Calculated properties

HSE06 on a learned potential's paths run on cubic ordered BaZr₀.₅Ti₀.₅O₃ in Fm3̄m, no. 225, migration of the Ba interstitial, ion charge: 2, path: the easiest finished: migration barrier = 0.32 eV
CCSD(T) embedded in RPA+ run on α-quartz germania, migration of the Al interstitial, triply positive (remark: this method missed its lab check) finished: migration barrier (along [0 0 1]) = 0.40 eV
CCSD(T) embedded in RPA+ run on 4H-silicon carbide, migration of the N_C–V_C pair, doubly positive, unpaired electrons: 1 (remark: The program warned of lost_moment; The region's orbitals weren't clearly set apart from the rest in both structures, so the two regions may not be alike; this method missed its lab check) finished: migration barrier (within the (0 0 1) plane) = 4.36 eV
r2SCAN run on zinc-blende ZnSe, migration of the Li_Zn–V_Zn pair, triply negative (remark: The guest and the vacancy have formal charges of one sign, so they may repel, and be kept together only by the definition) finished: migration barrier (in all three dimensions) = 1.19 eV, top of the highest hop in which the guest moves = 0.49 eV
r2SCAN run on NiSi2 in Fm-3m, V migration by the vacancy mechanism, fluorite-type, on Ni's site, paired with a vacancy of Ni (remark: The search reached its limit of time before it had tried every likely hop, so a lower path is likelier than usual; The final single points moved r2SCAN's barrier by +0.37 eV, so it depends on the k-points, or on which electronic state a run finds; In r2SCAN the search met a form with two or more host atoms on other elements' sites, 2.4 eV under the path's top) finished: migration barrier (in all three dimensions) = 3.17 eV, top of the highest hop in which the guest moves = 3.00 eV
RPA+ on HSE06's orbitals run on SrTiO3, Ti migration by the vacancy mechanism, tetragonal, charge -4 (remark: The elastic band doubled back on itself, so its highest point may not be the hop's lowest saddle; not checked against measurements) finished: migration barrier (one hop, over the second shortest distance, 3.91 Å) = 5.38 eV
r2SCAN run on ZnS in F-43m, Ga migration by the interstitial mechanism, zinc-blende, charge +3 finished: migration barrier (in all three dimensions) = 2.07 eV
RPA+ on r2SCAN's orbitals run on rock-salt magnesia, migration of the Au interstitial, singly positive (remark: this method missed its lab check) finished: migration barrier (in all three dimensions) = 0.34 eV
r2SCAN run on β-gallium(III) oxide, migration of the S interstitial, doubly positive finished: migration barrier (along [0 1 0]) = 0.85 eV, upper bound on the migration barrier (within the (0 0 1) plane) = 2.06 eV, upper bound on the migration barrier (in all three dimensions) = 2.09 eV
RPA+ on HSE06's orbitals run on ZrO2, Cl migration by the vacancy mechanism, monoclinic, on O's site, paired with a vacancy of O, charge +3 (remark: this method missed its lab check) finished: migration barrier (within the (1 0 0) plane) = 1.89 eV
RPA+ on HSE06's orbitals run on β-silicon nitride, migration of the H interstitial, singly positive (remark: this method missed its lab check) finished: migration barrier (along [0 0 1]) = 1.26 eV
HSE06 run on HfO2, Al migration by the interstitial mechanism, monoclinic, charge +3 (remark: this method missed its lab check) finished: migration barrier (within the (1 0 0) plane) = 2.49 eV
RPA+ on r2SCAN's orbitals run on zinc-blende gallium(III) arsenide, migration of the Mo interstitial, doubly positive, unpaired electrons: 2 (remark: If the spin changes on the way, to 4 unpaired electrons, the barrier in r2SCAN could be as low as 1.17 eV; If the spin changes on the way, to 4 unpaired electrons, the barrier in HSE06 could be as low as 1.20 eV) finished: migration barrier (in all three dimensions) = 1.74 eV
HSE06 run on YOF, N migration by the interstitial mechanism, rhombohedral, charge -3 (remark: In r2SCAN a form with the displaced host atom further from the guest, or the host further rearranged, lies up to 0.5 eV below the lowest compact form; In r2SCAN the search met a form with two or more host atoms on other elements' sites, 1.3 eV under the path's top; this method missed its lab check) finished: migration barrier (within the (0 0 1) plane) = 2.34 eV
HSE06 on a learned potential's paths run on tetragonal Ba₅Sb₃F in I4/mcm, no. 140, migration of the F interstitial, ion charge: -1, path: the easiest finished: migration barrier = 0.60 eV
r2SCAN run on WSe2 in P63/mmc, S migration by the interstitial mechanism, bulk 2H, charge 0 finished: migration barrier (within the (0 0 1) plane) = 0.76 eV, upper bound on the migration barrier (in all three dimensions) = 2.99 eV
RPA+ on HSE06's orbitals run on diamond-cubic silicon, migration of the B interstitial, singly positive finished: migration barrier (in all three dimensions) = 0.63 eV
r2SCAN run on hexagonal lanthana, migration of the Hf interstitial, doubly positive, unpaired electrons: 2 (remark: The lowest form's or the saddle's largest moves, in the smaller cell and then in HSE06, add up to over 0.8 Å, so HSE06's value is less sure) finished: migration barrier (within the (0 0 1) plane) = 1.89 eV
RPA+ on HSE06's orbitals run on InGaAs2, P migration by the interstitial mechanism, ordered zinc-blende, charge +1 (remark: The program warned of gap_may_close) finished: migration barrier (within the (0 0 1) plane) = 0.90 eV
r2SCAN on a learned potential's paths run on vasilite (Pd₁₆S₇), migration of the S interstitial, path: the easiest finished: migration barrier = 0.68 eV
HSE06 on a learned potential's paths run on cubic perovskite RbHgF₃, Rb diffusion via vacancies, ion charge: 1, path: the easiest finished: migration barrier = 0.95 eV
r2SCAN on a learned potential's paths run on SrCu2O2 in I41/amd, Cu migration by the vacancy mechanism, charge: 1, path: the easiest finished: migration barrier = 0.64 eV
r2SCAN run on zinc-blende boron nitride, migration of the Zr interstitial, net charge +4 (remark: In r2SCAN a form with the displaced host atom further from the guest, or the host further rearranged, lies up to 0.6 eV below the lowest compact form; this method missed its lab check) finished: migration barrier (in all three dimensions) = 3.83 eV
r2SCAN run on rutile titania, migration of the Ca interstitial, doubly positive (remark: The test that the top is a first-order saddle didn't settle; this method missed its lab check) finished: migration barrier (along [0 0 1]) = 1.29 eV